{"formula": "C22H32S4", "sg": "P-1", "xc": "r2SCAN+D3(BJ)", "bulk modulus [GPa]": 12}